Relaxed structures from a DFT study of Be on Al's site at the threading screw (c-type) dislocation in AlN (P63mc)

They can include metastable forms and reference structures, such as a clean host or a free molecule. Learned potentials proposed many of the starting structures, and made any amorphous part.

The defect in the dipole's cell (Al335BeN336, charge -1), relaxed in r2SCAN:
672
Lattice="17.0646 -18.8737 2.4891 20.2065 18.8737 -2.4891 0 0 9.9566" pbc="T T T"
N 26.643 11.681 -1.407
N 17.381 11.673 -1.335
N 15.862 14.318 -1.337
N 20.457 11.696 -1.199
N 23.551 11.694 -1.226
N 18.912 14.408 -1.088
Al 14.232 9.893 -1.036
N 22.006 14.404 -1.035
Al 26.67 9.877 -0.865
Al 15.803 7.227 -0.829
Al 17.352 9.889 -0.769
Al 15.798 12.542 -0.836
N 20.458 17.109 -0.766
Al 25.121 7.184 -0.743
Al 20.452 9.893 -0.651
Al 23.56 9.887 -0.684
Al 25.116 12.577 -0.664
Al 17.351 4.507 -0.559
Al 18.902 7.194 -0.649
Al 22.011 7.191 -0.621
Al 18.894 12.591 -0.616
Al 22.004 12.586 -0.564
Al 20.459 4.498 -0.47
Al 23.58 4.488 -0.526
Al 17.338 15.275 -0.496
Al 20.447 15.278 -0.369
Al 18.91 1.81 -0.235
Al 22.027 1.804 -0.232
N 34.399 1.836 -0.214
N 4.912 4.508 -0.099
N 31.225 1.871 0.041
Al 1.802 0.886 0.112
Al 4.896 0.884 0.104
N 7.978 4.613 0.099
Al 14.121 -0.921 0.201
Al 26.607 -0.935 0.23
Al 35.965 0.887 0.173
N 9.334 2.074 0.178
N 32.843 4.523 0.245
Al 7.939 0.928 0.259
Al 32.796 0.922 0.293
N 9.596 7.203 0.396
Al 15.771 -3.577 0.496
Al 25.092 -3.593 0.496
Al 6.452 3.597 0.488
N 11.152 9.881 0.525
N 11.067 -4.5 0.609
N 29.82 -4.508 0.61
N 11.158 4.503 0.587
Al 29.771 -1.499 0.713
Al 11.065 1.502 0.676
N 29.724 4.496 0.703
Al 12.667 -3.526 0.829
Al 7.978 6.35 0.806
N 12.71 7.203 0.752
Al 26.609 -6.333 0.865
Al 28.104 -3.763 0.868
Al 31.323 3.52 0.939
Al 9.448 3.773 0.885
N 28.192 7.187 0.889
N 14.259 9.898 0.865
N 12.874 1.963 1.04
N 26.634 9.875 1.035
N 7.977 -4.487 1.067
N 31.566 -1.964 1.094
N 26.632 4.473 1.122
N 14.283 4.556 1.094
N 15.819 7.214 1.072
N 17.361 9.91 1.131
N 15.8 12.611 1.059
Al 11.131 -6.285 1.188
Al 29.746 -6.293 1.234
N 9.561 -1.738 1.233
Al 11.119 6.307 1.162
N 25.088 7.183 1.154
N 23.543 9.896 1.216
N 25.089 12.596 1.238
Al 9.573 -8.992 1.33
N 28.229 1.699 1.262
N 17.348 4.477 1.341
Al 29.782 6.272 1.296
N 18.903 7.189 1.252
N 21.997 7.188 1.282
Al 12.673 9.002 1.305
N 20.449 9.903 1.251
N 18.898 12.622 1.284
N 21.995 12.605 1.336
N 4.9 -4.476 1.359
N 20.445 4.477 1.432
N 23.547 4.476 1.378
N 17.331 15.334 1.396
Al 9.564 -3.619 1.522
N 6.428 -1.776 1.541
Al 28.222 8.975 1.476
Al 14.217 11.696 1.454
N 20.439 15.306 1.53
Al 8.015 -6.302 1.562
Al 31.345 -3.685 1.597
N 15.771 1.751 1.578
N 25.073 1.773 1.551
Al 28.221 3.581 1.569
Al 12.706 3.685 1.557
Al 14.238 6.349 1.57
Al 26.668 6.283 1.64
Al 15.786 9.014 1.614
N 3.351 -1.769 1.687
N 34.437 -1.752 1.665
N 18.882 1.771 1.666
N 21.988 1.772 1.67
Al 25.105 8.978 1.724
Al 26.65 11.649 1.675
Al 17.327 11.707 1.746
Al 15.729 14.419 1.721
Al 17.336 6.302 1.81
Al 18.889 8.999 1.799
Al 21.997 8.993 1.838
Al 6.465 -3.611 1.928
Al 15.775 3.61 1.912
Al 20.446 6.297 1.911
Al 23.556 6.292 1.86
Al 20.434 11.699 1.878
Al 23.549 11.684 1.851
N 17.303 -0.928 1.989
N 20.424 -0.922 1.973
N 23.526 -0.931 1.995
N 1.797 0.926 2.013
N 4.9 0.93 2.01
Al 25.115 3.601 1.955
Al 18.852 14.408 1.997
Al 21.987 14.383 2.043
Al 3.353 -3.6 2.091
N 14.096 -0.974 2.121
N 26.569 -0.952 2.097
N 7.945 0.942 2.124
N 35.949 0.927 2.071
Al 18.887 3.604 2.071
Al 22 3.601 2.083
Al 7.877 -0.884 2.236
Al 10.665 -0.712 2.212
Al 14.14 0.949 2.187
Al 26.539 0.874 2.229
N 32.756 0.965 2.211
N 18.868 -14.372 2.348
N 18.872 -3.609 2.256
N 21.985 -3.613 2.266
Al 32.802 -0.956 2.273
Al 29.335 0.689 2.271
Al 17.32 0.913 2.333
Al 23.535 0.908 2.342
Al 20.418 17.072 2.301
N 15.748 -14.366 2.448
N 20.428 -6.294 2.435
N 15.753 -3.616 2.392
N 25.097 -3.626 2.402
Al 1.796 -0.909 2.4
Al 4.889 -0.911 2.352
Al 35.953 -0.915 2.423
Al 20.435 0.911 2.361
N 10.974 1.004 2.439
N 6.471 3.621 2.394
N 17.315 -11.684 2.527
N 20.425 -11.677 2.491
N 18.873 -8.987 2.524
N 17.318 -6.297 2.495
N 23.542 -6.305 2.522
N 29.627 -1.045 2.506
N 23.52 -11.648 2.605
N 15.767 -8.997 2.642
N 21.979 -8.978 2.55
N 14.204 -11.669 2.71
N 25.096 -9 2.724
N 14.208 -6.336 2.698
N 12.637 -3.679 2.735
N 28.177 -3.741 2.714
Al 15.743 -1.765 2.729
Al 18.872 -1.779 2.66
Al 21.98 -1.781 2.67
Al 3.347 1.782 2.692
N 9.552 3.699 2.745
N 8.023 6.326 2.707
N 26.64 -6.338 2.762
Al 25.059 -1.787 2.781
Al 34.376 1.749 2.835
Al 6.431 1.786 2.785
N 31.291 3.652 2.848
Al 17.317 -15.292 2.898
Al 20.419 -15.294 2.869
N 12.642 -8.989 2.898
Al 20.432 -4.476 2.907
Al 18.875 -12.595 3.045
N 11.078 -11.676 3.012
Al 17.33 -4.476 2.968
Al 23.534 -4.483 2.984
Al 28.073 -1.89 3.015
Al 4.904 4.486 2.977
Al 14.216 -15.294 3.08
Al 21.969 -12.585 3.085
Al 20.427 -9.885 3.111
Al 18.882 -7.182 3.072
Al 21.977 -7.175 3.092
N 11.083 -6.301 3.09
N 29.773 -6.302 3.13
Al 9.491 1.854 3.053
N 11.16 6.279 3.063
Al 15.774 -12.594 3.153
Al 17.333 -9.897 3.154
Al 23.513 -9.869 3.219
N 9.534 -8.989 3.229
Al 15.791 -7.202 3.2
Al 14.243 -4.536 3.181
Al 7.975 4.525 3.231
N 29.738 6.291 3.198
N 12.712 8.974 3.206
Al 14.231 -9.888 3.339
Al 25.069 -7.199 3.264
Al 26.609 -4.526 3.254
Al 12.725 -1.956 3.32
Al 32.889 4.523 3.28
Al 12.673 -12.582 3.401
N 9.421 -3.724 3.392
Al 31.395 1.918 3.439
N 28.077 3.701 3.446
N 28.192 8.986 3.377
N 14.264 11.68 3.351
Al 26.632 -9.877 3.463
Al 12.679 -7.201 3.487
N 7.955 -6.33 3.463
N 31.267 -3.546 3.469
N 12.674 3.529 3.455
N 14.253 6.277 3.464
N 26.612 6.322 3.543
Al 9.565 7.195 3.467
N 15.811 8.984 3.511
Al 11.122 -9.898 3.636
Al 28.183 -7.192 3.557
N 25.08 8.993 3.625
Al 11.123 9.889 3.608
N 17.353 11.706 3.64
N 26.633 11.669 3.577
N 15.795 14.439 3.6
Al 11.1 -4.513 3.675
Al 29.685 -4.512 3.714
Al 11.076 4.502 3.685
N 17.35 6.274 3.708
N 18.901 8.989 3.698
N 21.992 8.993 3.739
Al 9.565 -7.21 3.848
N 6.424 -3.577 3.838
N 10.96 -1.372 3.806
N 15.79 3.567 3.803
Al 29.75 4.488 3.76
N 20.444 6.28 3.811
N 23.534 6.281 3.763
Al 12.665 7.197 3.842
N 20.441 11.711 3.78
N 23.542 11.702 3.752
N 29.618 1.335 3.88
N 25.071 3.577 3.865
Al 14.228 9.897 3.943
N 18.868 14.446 3.901
N 21.996 14.412 3.945
N 3.332 -3.572 3.991
N 18.887 3.577 3.969
N 21.982 3.577 3.983
Al 28.219 7.193 3.959
N 7.898 -0.868 4.083
N 14.132 0.869 4.101
N 26.538 0.862 4.082
Al 14.203 4.494 4.148
Al 15.779 7.201 4.148
Al 26.662 9.872 4.117
Al 15.772 12.624 4.11
Al 7.963 -4.596 4.183
Al 9.283 -2.055 4.215
Al 30.94 -1.743 4.184
N 32.7 -0.894 4.179
N 17.311 0.879 4.226
N 23.512 0.878 4.242
Al 26.619 4.574 4.236
Al 25.095 7.211 4.237
Al 17.333 9.905 4.202
N 20.462 17.117 4.201
N 1.78 -0.878 4.298
N 4.873 -0.877 4.251
N 35.918 -0.882 4.317
N 20.425 0.883 4.26
Al 12.472 1.772 4.26
Al 27.939 2.022 4.257
Al 18.885 7.199 4.326
Al 20.439 9.902 4.326
Al 23.55 9.897 4.294
Al 25.112 12.581 4.314
Al 4.893 -4.503 4.438
Al 17.318 4.5 4.416
Al 21.994 7.199 4.358
Al 18.874 12.616 4.358
Al 21.995 12.593 4.415
Al 20.436 4.502 4.508
Al 23.543 4.501 4.456
Al 17.283 15.362 4.487
N 15.807 -1.822 4.624
N 18.892 -1.809 4.56
N 21.995 -1.81 4.571
N 3.372 1.809 4.592
Al 15.713 1.807 4.598
Al 20.435 15.288 4.604
Al 6.425 -1.809 4.678
N 25.101 -1.812 4.68
Al 34.276 -1.769 4.736
N 6.511 1.808 4.686
Al 18.867 1.81 4.735
Al 25.07 1.801 4.683
N 34.399 1.783 4.737
N 17.312 -15.261 4.798
N 20.425 -15.262 4.77
N 20.442 -4.498 4.808
N 28.166 -1.935 4.822
Al 3.334 -1.807 4.77
Al 21.98 1.81 4.753
N 18.876 -12.578 4.945
N 17.333 -4.505 4.867
N 23.561 -4.505 4.886
N 9.691 1.857 4.91
N 4.935 4.498 4.879
N 14.195 -15.268 4.978
N 21.985 -12.57 4.987
N 20.435 -9.883 5.012
N 18.884 -7.194 4.973
N 21.995 -7.187 4.993
N 15.76 -12.578 5.054
N 17.328 -9.897 5.054
N 23.541 -9.877 5.119
N 15.788 -7.226 5.099
N 14.267 -4.613 5.077
N 26.674 -4.539 5.145
Al 17.351 -0.88 5.061
Al 20.444 -0.882 5.052
Al 23.548 -0.881 5.087
Al 1.807 0.885 5.089
Al 4.927 0.881 5.093
Al 35.971 0.878 5.141
N 8.054 4.516 5.121
Al 17.302 -17.094 5.206
N 14.21 -9.879 5.238
N 25.106 -7.209 5.161
N 12.914 -2.073 5.152
Al 14.309 -0.925 5.227
Al 26.722 -0.94 5.175
Al 8.122 0.924 5.189
N 32.899 4.601 5.174
N 12.651 -12.544 5.292
Al 18.893 -3.576 5.336
Al 21.998 -3.578 5.343
N 31.548 2.017 5.287
Al 18.87 -14.396 5.426
N 26.666 -9.893 5.363
N 12.649 -7.205 5.389
Al 32.915 0.795 5.392
N 9.61 7.195 5.366
Al 15.767 -14.402 5.529
N 11.091 -9.891 5.537
N 28.23 -7.218 5.456
Al 20.438 -6.275 5.514
Al 15.795 -3.594 5.458
Al 25.108 -3.581 5.485
Al 6.475 3.581 5.482
N 11.159 9.885 5.508
Al 17.33 -11.699 5.605
Al 20.425 -11.687 5.569
Al 18.884 -8.985 5.601
Al 21.978 -8.973 5.631
Al 17.343 -6.285 5.569
Al 23.542 -6.277 5.604
N 11.088 -4.502 5.574
N 29.773 -4.541 5.599
N 11.178 4.501 5.578
Al 23.513 -11.669 5.693
Al 15.796 -9.003 5.722
N 9.537 -7.201 5.749
Al 11.184 -1.497 5.655
N 29.732 4.493 5.661
N 12.707 7.192 5.739
Al 14.233 -11.679 5.783
Al 25.082 -8.986 5.804
Al 14.269 -6.348 5.791
Al 26.643 -6.294 5.836
Al 28.208 -3.511 5.813
Al 29.804 1.448 5.756
Al 9.579 3.531 5.806
Al 8.018 6.297 5.778
N 14.264 9.884 5.842
Al 12.8 -3.769 5.864
N 28.19 7.203 5.86
Al 12.678 -8.997 5.976
N 9.375 -1.959 6.027
N 30.854 -1.78 6.036
Al 31.437 3.735 5.959
N 14.27 4.489 6.03
N 15.813 7.192 6.044
N 26.645 9.898 6.017
N 15.845 12.559 6.014
Al 11.124 -11.688 6.097
N 7.964 -4.551 6.087
N 28.004 1.944 6.073
N 26.615 4.545 6.142
N 25.083 7.208 6.138
N 17.369 9.885 6.102
Al 11.129 -6.303 6.154
Al 29.729 -6.283 6.226
N 12.687 1.741 6.198
Al 11.116 6.288 6.152
N 18.905 7.183 6.228
N 20.454 9.899 6.228
N 23.545 9.905 6.195
N 25.103 12.606 6.213
Al 9.573 -8.997 6.306
N 4.895 -4.469 6.338
N 17.348 4.479 6.319
Al 29.781 6.288 6.261
N 21.998 7.188 6.26
Al 12.677 8.993 6.283
N 18.915 12.609 6.26
N 22.006 12.607 6.315
N 20.449 4.475 6.41
N 23.546 4.474 6.357
Al 14.241 11.68 6.418
N 17.384 15.323 6.392
Al 9.542 -3.679 6.546
Al 31.238 -3.535 6.479
N 15.819 1.778 6.502
Al 12.684 3.623 6.487
Al 14.233 6.305 6.523
Al 28.229 8.989 6.455
N 20.471 15.309 6.504
Al 8.009 -6.343 6.564
N 6.476 -1.747 6.574
N 25.111 1.746 6.581
N 18.899 1.773 6.638
Al 28.194 3.663 6.609
Al 26.661 6.331 6.642
Al 15.788 8.996 6.586
N 3.363 -1.764 6.671
N 34.368 -1.647 6.661
N 22.004 1.769 6.655
Al 25.109 8.999 6.706
Al 17.355 11.669 6.719
Al 26.675 11.683 6.653
Al 15.841 14.301 6.715
Al 17.338 6.3 6.787
Al 23.559 6.293 6.839
Al 18.898 8.988 6.776
Al 22.003 8.993 6.816
Al 23.562 11.691 6.829
Al 6.47 -3.605 6.907
Al 15.782 3.614 6.889
Al 25.12 3.597 6.934
Al 20.45 6.294 6.889
Al 20.45 11.691 6.855
N 17.349 -0.928 6.968
N 20.453 -0.923 6.954
N 23.574 -0.931 6.984
N 1.819 0.93 6.99
N 4.941 0.932 6.988
N 35.986 0.953 7.047
Al 18.894 3.604 7.046
Al 18.904 14.385 6.967
Al 22.014 14.382 7.02
N 17.315 -17.064 7.105
Al 3.353 -3.596 7.072
N 26.788 -0.972 7.104
N 14.305 -0.938 7.092
N 8.149 0.976 7.109
Al 22.006 3.599 7.065
N 18.889 -3.61 7.237
N 22.003 -3.613 7.244
Al 8.108 -0.945 7.178
Al 11.575 0.726 7.179
Al 14.367 0.89 7.2
Al 26.743 0.925 7.192
N 18.876 -14.377 7.326
Al 4.926 -0.908 7.333
Al 30.523 -0.61 7.311
Al 17.359 0.914 7.308
Al 20.455 0.911 7.341
Al 23.57 0.906 7.33
N 32.924 0.902 7.258
Al 20.487 17.072 7.289
N 15.757 -14.376 7.427
N 20.438 -6.297 7.414
N 15.777 -3.619 7.364
N 25.127 -3.619 7.383
N 11.28 -0.991 7.411
Al 1.811 -0.905 7.376
Al 35.986 -0.894 7.379
N 6.492 3.618 7.378
N 17.321 -11.686 7.506
N 20.435 -11.683 7.471
N 18.879 -8.991 7.502
N 21.99 -8.986 7.531
N 17.329 -6.3 7.471
N 23.555 -6.3 7.504
N 23.546 -11.676 7.589
N 15.775 -8.991 7.621
Al 18.901 -1.779 7.643
Al 22.012 -1.782 7.647
Be 33.377 -0.614 7.615
N 29.893 1.055 7.567
N 14.221 -11.647 7.682
N 25.107 -9 7.701
N 14.225 -6.323 7.692
N 26.67 -6.329 7.728
N 12.695 -3.694 7.723
N 28.266 -3.653 7.735
Al 15.817 -1.783 7.75
Al 25.159 -1.769 7.717
Al 3.373 1.783 7.666
Al 6.501 1.769 7.72
N 9.608 3.681 7.712
N 8.036 6.336 7.67
Al 20.431 -15.296 7.847
Al 34.448 1.805 7.844
N 31.349 3.721 7.821
Al 17.324 -15.298 7.877
N 12.647 -8.981 7.876
Al 17.345 -4.482 7.943
Al 20.446 -4.477 7.885
Al 14.215 -15.307 8.027
Al 18.881 -12.598 8.023
N 11.09 -11.666 7.999
Al 23.556 -4.474 7.962
Al 12.757 -1.847 8.025
Al 4.916 4.48 7.958
Al 15.779 -12.596 8.127
Al 21.981 -12.594 8.067
Al 17.338 -9.897 8.133
Al 20.433 -9.889 8.089
Al 18.89 -7.184 8.05
Al 21.988 -7.178 8.07
N 11.089 -6.276 8.055
N 29.792 -6.296 8.13
N 11.163 6.301 8.054
Al 23.529 -9.883 8.195
N 9.539 -8.971 8.207
Al 15.802 -7.198 8.187
Al 25.089 -7.192 8.231
Al 14.273 -4.52 8.208
Al 26.659 -4.51 8.179
Al 31.411 1.886 8.151
Al 8.002 4.538 8.159
N 29.743 6.283 8.163
N 12.715 8.985 8.182
Al 14.24 -9.874 8.318
Al 28.289 -1.903 8.27
Al 9.518 1.959 8.301
Al 32.923 4.532 8.309
N 14.277 11.67 8.319
Al 12.707 -12.541 8.385
Al 26.638 -9.884 8.44
N 31.479 -3.674 8.376
N 9.575 -3.523 8.444
N 12.825 3.726 8.357
N 14.293 6.331 8.425
N 28.196 8.979 8.355
Al 12.683 -7.191 8.46
Al 28.197 -7.184 8.541
N 7.997 -6.272 8.459
N 28.236 3.526 8.505
N 26.652 6.271 8.538
Al 9.567 7.201 8.45
N 15.824 8.996 8.487
Al 11.125 -9.884 8.617
Al 11.146 4.514 8.644
N 25.096 8.979 8.605
Al 11.124 9.89 8.584
Al 11.173 -4.495 8.671
Al 29.813 -4.488 8.672
N 17.365 6.281 8.69
N 23.551 6.27 8.739
N 18.915 8.978 8.678
N 22.003 8.984 8.717
Al 9.584 -7.191 8.838
N 6.459 -3.562 8.798
N 30.031 -1.324 8.843
N 11.284 1.378 8.779
N 15.822 3.579 8.799
N 25.111 3.561 8.825
Al 29.824 4.495 8.764
N 20.458 6.275 8.79
Al 12.681 7.211 8.808
N 18.912 3.575 8.946
Al 28.235 7.183 8.948
N 3.36 -3.571 8.97
N 14.346 0.872 9.047
N 22.009 3.573 8.964
Al 8.046 -4.488 9.14
N 8.118 -0.865 9.093
N 26.773 0.864 9.107
Al 14.283 4.599 9.146
Al 31.709 -2.016 9.227
N 4.939 -0.875 9.226
N 33.071 -0.791 9.187
N 17.371 0.88 9.207
N 20.462 0.882 9.24
N 23.582 0.877 9.223
Al 28.487 1.72 9.228
Al 12.962 2.059 9.184
Al 26.703 4.472 9.194
Al 9.778 -1.769 9.254
N 1.831 -0.875 9.274
N 36.035 -0.86 9.28
Al 4.928 -4.493 9.412
N 18.87 -1.806 9.543
N 21.987 -1.811 9.545
Al 6.536 -1.802 9.593
N 25.086 -1.828 9.612
N 3.353 1.813 9.565
N 6.439 1.825 9.616
Al 15.82 1.813 9.638
Al 25.192 1.794 9.604
N 20.437 -15.26 9.746
Al 3.385 -1.805 9.741
N 15.732 -1.806 9.652
Al 34.494 -1.796 9.736
N 17.325 -15.254 9.778
N 17.309 -4.496 9.846
N 20.431 -4.496 9.786
N 14.209 -15.241 9.933
N 18.879 -12.573 9.923
N 23.547 -4.507 9.863
N 12.55 -1.855 9.882
N 15.766 -12.566 10.028
N 21.989 -12.576 9.966
N 17.323 -9.884 10.033
N 20.432 -9.882 9.99
N 18.874 -7.188 9.952
N 21.986 -7.188 9.969
Al 20.436 -0.883 10.029
Al 23.543 -0.887 10.047
N 23.537 -9.881 10.093
N 15.765 -7.194 10.084
N 25.09 -7.226 10.131
N 26.619 -4.607 10.074
N 14.189 -4.513 10.099
N 28.035 -2.049 10.121
Al 17.317 -0.878 10.051
Al 17.33 -17.084 10.191
N 14.209 -9.869 10.217
N 12.668 -12.539 10.284
N 26.666 -9.889 10.341
Al 18.88 -3.575 10.313
Al 21.988 -3.578 10.321
Al 18.88 -14.391 10.404
N 12.636 -7.194 10.358
N 28.226 -7.206 10.442
Al 15.779 -14.386 10.5
Al 20.428 -11.686 10.547
N 11.091 -9.884 10.515
Al 20.431 -6.273 10.491
Al 17.332 -11.689 10.583
Al 18.881 -8.981 10.58
Al 21.975 -8.974 10.606
Al 17.332 -6.275 10.552
Al 23.533 -6.282 10.577
Al 23.517 -11.671 10.662
Al 15.788 -8.983 10.701
N 9.541 -7.193 10.735
Al 14.243 -11.668 10.769
Al 25.073 -8.995 10.78
Al 14.229 -6.293 10.763
Al 12.676 -8.985 10.954
Al 11.127 -11.684 11.069
N 17.311 -17.055 12.091
